First-principles data

[r2SCAN] Ca4SiN4 (P21/c), at 600 K: median free path of the heat carriers = 12 nm, thermal-conductivity-weighted median phonon group velocity = 4.1 km s⁻¹, τ_median of heat-conducting phonons = 2.4 ps
[r2SCAN] CaSnB2S6 (R-3), at 600 K: median free path of the heat carriers = 16 nm, thermal-conductivity-weighted median phonon group velocity = 2.7 km s⁻¹, τ_median of heat-conducting phonons = 5.2 ps
[r2SCAN] Ni3Sn4 (C2/m), at T = 600 K: median free path of the heat carriers = 13 nm, thermal-conductivity-weighted median phonon group velocity = 2.3 km s⁻¹, τ_median of heat-conducting phonons = 4.9 ps
[r²SCAN+rVV10] Ca2SrTe3 (Immm), at T = 300 K: median free path of the heat carriers = 42 nm, thermal-conductivity-weighted median phonon group velocity = 1.9 km s⁻¹, τ_median of heat-conducting phonons = 19 ps
[r2SCAN] AgCd2GaO4 (I-42m), at 300 K: median free path of the heat carriers = 3.0 nm, thermal-conductivity-weighted median phonon group velocity = 1.5 km s⁻¹, τ_median of heat-conducting phonons = 2.0 ps
[r²SCAN+rVV10] ordered InSb0.75As0.25 (P-43m), at T = 300 K: median free path of the heat carriers = 230 nm, thermal-conductivity-weighted median phonon group velocity = 1.9 km s⁻¹, τ_median of heat-conducting phonons = 130 ps
[r2SCAN] HfMnS5Sr2 (Cmc2_1), at T = 600 K: median free path of the heat carriers = 7.0 nm, thermal-conductivity-weighted median phonon group velocity = 2.0 km s⁻¹, τ_median of heat-conducting phonons = 3.6 ps
[r2SCAN] tetragonal Fe3B (I-4), at 300 K: median free path of the heat carriers = 44 nm, thermal-conductivity-weighted median phonon group velocity = 3.5 km s⁻¹, τ_median of heat-conducting phonons = 11 ps
[r2SCAN] SrMn2P2 (I4/mmm), at 300 K: median free path of the heat carriers = 17 nm, thermal-conductivity-weighted median phonon group velocity = 2.5 km s⁻¹, τ_median of heat-conducting phonons = 7.0 ps
[r2SCAN] C40 TaSi2 (P6422), at 600 K: median free path of the heat carriers = 77 nm, thermal-conductivity-weighted median phonon group velocity = 3.8 km s⁻¹, τ_median of heat-conducting phonons = 17 ps
[r2SCAN] ordered Ga1.5Al0.5O3 (P-1), at T = 300 K: median free path of the heat carriers = 100 nm, thermal-conductivity-weighted median phonon group velocity = 4.1 km s⁻¹, τ_median of heat-conducting phonons = 20 ps
[r²SCAN+U] CrInO6Te (P-31c), at T = 300 K: median free path of the heat carriers = 85 nm, thermal-conductivity-weighted median phonon group velocity = 3.4 km s⁻¹, τ_median of heat-conducting phonons = 24 ps